First-principles data

[HSE] HfO₂/SiO₂ on Si₀.₇₅Ge₀.₂₅(001) pseudomorphically strained to Si, Si atom (bonded to 3 Si at 2.34 to 2.36 Å; 2.4 Å from the defect's centre; 7.2 Å into the Si0.75Ge0.25 from the Si0.75Ge0.25/SiO2 interface at the channel's lower face) at a Si vacancy (charge 0; spin moment 2 μB; 7.3 Å into the Si0.75Ge0.25 from the Si0.75Ge0.25/SiO2 interface at the channel's upper face) in a stack (remark: one small model of the interface; the alloy is an ordered stand-in): Si IAO charge (ground state) = -0.04 e
[HSE] SiO2 on Si(001) (model 3), Si atom (bonded to 1 H at 1.49 Å and 3 Si at 2.37 to 2.53 Å; bonded to the added H; 3.7 Å into the Si from the interface) at a Si vacancy with added 2 H (charge +2; 2.9 Å into the Si from the interface) in a stack (remark: one small model of the interface; atoms move off their sites): Si IAO charge (ground state) = 0.18 e
[HSE] SiO₂/4H-SiC(11̄00), Si atom (bonded to 4 C at 1.84 to 1.93 Å; 2.1 Å from the defect's centre; 1.1 Å into the 4H-SiC from the interface) at interstitial H (charge -1; 1.7 Å into the 4H-SiC from the interface) in a stack (remark: one small model of the interface): Si IAO charge (ground state) = 1.10 e
[HSE] slab of GaN with Si₃N₄-covered polar faces, Si atom (bonded to 3 N at 1.64 to 1.71 Å; 1.9 Å from the defect's centre; 4.5 Å into the amorphous Si3N4 from the interface at the N face (000-1) of GaN) at an N vacancy (charge +3; 5.3 Å into the amorphous Si3N4 from the interface at the N face (000-1) of GaN) in a stack (remark: one small model of the interface; includes a wider rearrangement of the stack): Si IAO charge (ground state) = 1.51 e
[HSE] Al2O3/SiO2 on Si(001), Si atom (bonded to 3 Si at 2.40 to 2.46 Å; 0.0 Å from the defect's centre; 0.2 Å into the Si from the Si/SiO2 interface at the channel's upper face) at a Si dangling bond (backed by three Si) (charge -1; 0.2 Å into the Si from the Si/SiO2 interface at the channel's upper face) in a stack (remark: one small model of the interface): Si IAO charge (ground state) = -0.32 e
[HSE] SiO₂/Si₀.₇₅Ge₀.₂₅(001) stack with the Si₀.₇₅Ge₀.₂₅ coherently strained to silicon, Si atom (bonded to 3 Si at 2.34 to 2.35 Å and 1 Ge at 2.41 Å; 2.4 Å from the defect's centre; 7.5 Å into the Si0.75Ge0.25 from the interface) at interstitial H (charge -1; 8.7 Å into the Si0.75Ge0.25 from the interface) in a stack (remark: one small model of the interface; the alloy is an ordered stand-in): Si IAO charge (ground state) = 0.04 e
[HSE] a-ZrO₂/a-SiO₂ stack, Si atom (bonded to 3 O at 1.66 to 1.70 Å and 1 Zr at 2.88 Å; 1.4 Å from the defect's centre; 0.9 Å into the amorphous SiO2 from the interface) at an O vacancy (charge 0; 0.3 Å into the amorphous ZrO2 from the interface) in a stack (remark: one small model of the interface): Si IAO charge (ground state) = 1.02 e
[HSE] SiO2 on Si0.5Ge0.5(001) strained to Si, Si atom (bonded to 1 H at 1.57 Å, 2 Si at 2.33 to 2.34 Å and 1 Ge at 2.36 Å; bonded to the added H; 8.8 Å into the Si0.5Ge0.5 from the other interface) at interstitial H (charge +1; 8.3 Å into the Si0.5Ge0.5 from the interface) in a stack (remark: one small model of the interface; the alloy is an ordered stand-in): Si IAO charge (ground state) = 0.22 e
[HSE] amorphous InGaZnO₄ with an amorphous SiO₂ overlayer (model #2), Si atom (bonded to 3 O at 1.59 Å and 1 Cl at 2.12 Å; bonded to the added Cl; 1.8 Å into the amorphous SiO2 from the interface) at an O vacancy with added Cl (charge +1; 0.4 Å into the amorphous SiO2 from the interface) in a stack (remark: one small model of the interface; includes a wider rearrangement of the stack): Si IAO charge (ground state) = 1.71 e
[HSE] HfO₂ on SiO₂/Si(001), Si atom (bonded to 1 B at 2.05 Å and 3 Si at 2.38 to 2.39 Å; bonded to the added B; 1.7 Å into the Si from the Si/SiO2 interface at the channel's upper face) at a Si dangling bond (backed by two Si and one O) with B in place of the Si (charge 0; 1.0 Å into the Si from the Si/SiO2 interface at the channel's upper face) in a stack (remark: one small model of the interface): Si IAO charge (ground state) = -0.02 e
[HSE] epitaxial Si on Si₀.₇₅Ge₀.₂₅(001) strained to the substrate lattice, Si atom (bonded to 4 Si at 2.36 to 2.37 Å; 2.9 Å from the defect's centre; 2.0 Å into the Si from the interface) at interstitial H (charge -1; 1.9 Å into the Si from the interface) in a stack (remark: one small model of the interface): Si IAO charge (ground state) = 0.01 e
[HSE] Hf0.5Zr0.5O2/SiO2 on Si(001), Si atom (bonded to 4 O at 1.60 to 1.68 Å; 4.1 Å from the defect's centre; 0.9 Å into the amorphous SiO2 from the SiO2/Hf0.5Zr0.5O2 interface nearest the channel's lower face) at interstitial H (charge +1; 1.2 Å into the amorphous SiO2 from the SiO2/Hf0.5Zr0.5O2 interface nearest the channel's lower face) in a stack (remark: one small model of the interface): Si IAO charge (ground state) = 1.77 e
[HSE] SiO2 on diamond(111), Si atom (bonded to 4 O at 1.60 to 1.63 Å; 4.6 Å into the amorphous SiO2 from the interface) in a stack (remark: one small model of the interface): Si IAO charge (ground state) = 1.86 e
[HSE06 on HSE06+D3(BJ) geometries] amorphous SiO2 on monolayer MoS2, Si atom (bonded to 3 O at 1.61 to 1.66 Å and 1 Si at 2.35 Å; 1.3 Å from the defect's centre; 2.0 Å into the amorphous SiO2 from the interface) at an O vacancy (charge 0; 1.8 Å into the amorphous SiO2 from the interface) in a stack (remark: one small model of the interface): Si IAO charge (ground state) = 1.38 e